Computed values

[r2SCAN meta-GGA] ordered RuSb0.5As1.5 [Pm, No. 6]: elastic constant (C46) = -0.4 GPa
[r2SCAN meta-GGA] SrPd2GeP [I4mm, No. 107]: elastic constant (C11) = 168 GPa, elastic constant (C12) = 46.1 GPa, elastic constant (C13) = 77.5 GPa, elastic constant (C33) = 155 GPa, elastic constant (C44) = 54.8 GPa, elastic constant (C66) = 28.4 GPa
[r²SCAN+rVV10] CuGa2Te4 [I-42m, No. 121]: elastic constant (C11) = 55.0 GPa, elastic constant (C12) = 35.7 GPa, elastic constant (C13) = 29.1 GPa, elastic constant (C33) = 53.6 GPa, elastic constant (C44) = 24.2 GPa, elastic constant (C66) = 19.1 GPa
[r2SCAN meta-GGA] YPd7 [Fm-3m, No. 225]: elastic constant (C11) = 189 GPa, elastic constant (C12) = 142 GPa, elastic constant (C44) = 76.9 GPa
[r2SCAN meta-GGA] Tb2Fe12P7 [Pm, No. 6]: elastic constant (C11) = 226 GPa, elastic constant (C12) = 95.2 GPa, elastic constant (C13) = 66.2 GPa, elastic constant (C22) = 199 GPa, elastic constant (C23) = 70.7 GPa, elastic constant (C33) = 228 GPa
[r²SCAN+U] Cu8Fe2O5(PO4)4 [C2]: elastic constant (C11) = 132 GPa, elastic constant (C12) = 66.9 GPa, elastic constant (C13) = 76.9 GPa, elastic constant (C22) = 179 GPa, elastic constant (C23) = 83.1 GPa, elastic constant (C33) = 218 GPa
[r²SCAN+rVV10] Ca5Ge2Te2 [Cmce]: elastic constant (C11) = 87.7 GPa, elastic constant (C12) = 21.9 GPa, elastic constant (C13) = 21.9 GPa, elastic constant (C22) = 95.2 GPa, elastic constant (C23) = 23.5 GPa, elastic constant (C33) = 93.2 GPa
[r2SCAN meta-GGA] Sr2Mg(BO3)2 [C2/m, No. 12]: elastic constant (C46) = 14.3 GPa
[r2SCAN meta-GGA] Ba2NbF8 [Cm, No. 8]: elastic constant (C11) = 96.0 GPa, elastic constant (C12) = 45.3 GPa, elastic constant (C13) = 42.0 GPa, elastic constant (C22) = 54.6 GPa, elastic constant (C23) = 42.0 GPa, elastic constant (C33) = 128 GPa
[r2SCAN meta-GGA] BaZn(SeO3)2 [P2_1/c, No. 14]: elastic constant (C11) = 75.7 GPa, elastic constant (C12) = 24.2 GPa, elastic constant (C13) = 16.8 GPa, elastic constant (C22) = 37.5 GPa, elastic constant (C23) = 20.4 GPa, elastic constant (C33) = 59.4 GPa
[r2SCAN meta-GGA] LaZn2In [Pmma, No. 51] (remark: elastically unstable): elastic constant (C11) = 97.0 GPa, elastic constant (C12) = 52.2 GPa, elastic constant (C13) = 37.0 GPa, elastic constant (C22) = 110 GPa, elastic constant (C23) = 46.4 GPa, elastic constant (C33) = 95.9 GPa
[r2SCAN meta-GGA] Y2NiIr [Amm2]: elastic constant (C11) = 129 GPa, elastic constant (C12) = 77.2 GPa, elastic constant (C13) = 92.4 GPa, elastic constant (C22) = 120 GPa, elastic constant (C23) = 74.1 GPa, elastic constant (C33) = 143 GPa